adsorbate-free Al (111) facet, O atom (bonded to 3 Al of the surface) of reacted H2O2 (split into H2O (on Al) and O (on Al)), areal coverage of 0.91 per square nanometer
functional: r2SCAN+rVV10
remark: other products may be lower
shortest bond length O-Al (to the surface): 1.83 Å
longest bond length O-Al (to the surface): 1.85 Å
height above the adsorbate-free surface's top heavy atom: 0.8 Å

amorphous Al2O3 with 7.2 OH per nm², surface O atom (bonded to 2 Al; 4.9 Å below the adsorbate-free surface's top heavy atom) beside reacted Zr(NEtMe)4 (turned into C12H33N4Zr (with H from the slab, on O)), coverage 0.45 per nm²
functional: r2SCAN+rVV10
remark: one small patch, and a learned potential made the glass; the surface is metastable, as it has a lower form; other products may be lower
shortest bond length O-Al: 1.70 Å
longest bond length O-Al: 1.72 Å